Within DFT (PBEsol), AgPdCuBi (#156) is found to have a formation energy of 0.22 eV/atom.

lacunar spinel Mo4GaSe8 was studied in r2SCAN meta-GGA (remark: doubtful: it includes the strain energy of another functional's geometry), where its formation energy equals -0.69 eV/atom.

LiNiSbO4 (#74) was studied in PBE+U, where its formation energy equals -1.89 eV/atom.

Within DFT (PBEsol), Cu2InAlO4 (P-3m1) is found to have a formation energy of -1.57 eV/atom.

BaSrAl2As2 (Pm) was studied in DFT (PBE) (remark: doubtful: it includes the strain energy of another functional's geometry), where its formation energy equals -0.61 eV/atom.

MnZnTe2 (#164) was studied in optB88-vdW (remark: not the ground state), where its formation energy equals -0.08 eV/atom.

Li2NbSbO6 (R3) (R3 order with 77% unlike pairs) was studied in DFT-LDA, where its formation energy equals -2.46 eV/atom.

Within DFT-LDA, Ti2CCl2 (P-3m1) (remark: doubtful: it includes the strain energy of another functional's geometry) is found to have a formation energy of -1.59 eV/atom.

Within r2SCAN meta-GGA, VTaO4 (#109) is found to have a formation energy of -2.97 eV/atom.

TiTaRuPt (#47) was studied in RPBE, where its formation energy equals -0.57 eV/atom.

MnNi3 (P4/mmm) was studied in r2SCAN meta-GGA (remark: doubtful: it includes the strain energy of another functional's geometry), where its formation energy equals -0.06 eV/atom.

alpha-PbF2 (#62) was studied in r2SCAN meta-GGA (remark: doubtful: it includes the strain energy of another functional's geometry), where its formation energy equals -2.58 eV/atom. Experiment gives it a formation enthalpy of -679 kJ/mol (orthorhombic).

GaSb (#129) was studied in MACE-MPA-0 (machine-learned potential) (remark: doubtful: it includes the strain energy of another functional's geometry), where its formation energy equals 0.11 eV/atom. Measurements on GaSb (F-43m) find a formation enthalpy of -41.8 kJ/mol, or -0.217 eV/atom (298 K).

InPt2 (#227) was studied in PET-OMAD-S (machine-learned potential), where its formation energy equals -0.21 eV/atom.

ZrSn3S2Se6 (P3m1) was studied in PET-MAD-S 1.6 (machine-learned potential) (remark: doubtful: it includes the strain energy of another functional's geometry), where its formation energy equals -0.73 eV/atom.

PdSbI (Pca21) was studied in PBE+D3(BJ), where its formation energy equals -0.34 eV/atom.

Within DFT (PBEsol), La2MnHfO6 (P4/mmm) is found to have a formation energy of -3.02 eV/atom.

Within r2SCAN meta-GGA, Ruddlesden-Popper Sr2ZrO4 (remark: doubtful: it includes the strain energy of another functional's geometry) is found to have a formation energy of -3.39 eV/atom.

V6BiN2 (P312) was studied in PW91, where its formation energy equals -0.16 eV/atom.

Within r2SCAN meta-GGA, Ga5P3Sb2 (#160) is found to have a formation energy of -0.32 eV/atom.

Ta3C2 (#160) was studied in SCAN, where its formation energy equals -0.54 eV/atom.

Within DFT (PBEsol), Ga2NP (#156) is found to have a formation energy of -0.24 eV/atom.

CaTaB4C4 (#83) was studied in MACE-MPA-0 (machine-learned potential), where its formation energy equals -0.07 eV/atom.

Within r2SCAN meta-GGA, Li2ZrMoO6 (R3) (remark: doubtful: it includes the strain energy of another functional's geometry) is found to have a formation energy of -2.63 eV/atom.

YSc4GaN6 (#99) was studied in DFT (PBE) (remark: doubtful: it includes the strain energy of another functional's geometry), where its formation energy equals -1.50 eV/atom.

VTe4 (#15) was studied in rev-vdW-DF2, where its formation energy equals -0.12 eV/atom.

Within LAK, In3GaTe2Se2 (#22) (remark: doubtful: it includes the strain energy of another functional's geometry) is found to have a formation energy of -0.42 eV/atom.

Co3Cd4 (#12) was studied in DFT (PBE), where its formation energy equals 0.29 eV/atom.

InGa3Al2N6 (#156) was studied in PBE+D3(BJ) (remark: doubtful: it includes the strain energy of another functional's geometry), where its formation energy equals -0.75 eV/atom.

Within r2SCAN meta-GGA, VSn2S6 (P-3m1) (remark: doubtful: it includes the strain energy of another functional's geometry) is found to have a formation energy of -0.60 eV/atom.

Within r2SCAN meta-GGA, Li2CoNiO4 (I-4m2) (remark: doubtful: it includes the strain energy of another functional's geometry) is found to have a formation energy of -1.57 eV/atom.

TaSbO5 (#63) was studied in DFT (PBE) (remark: doubtful: it includes the strain energy of another functional's geometry), where its formation energy equals -1.88 eV/atom.